| Formula | Method | Larger of the electron and hole Fröhlich coupling constants |
|---|---|---|
| 4H-SiC | PBEsol's bands and phonons, by Fröhlich's formula | 0.5 |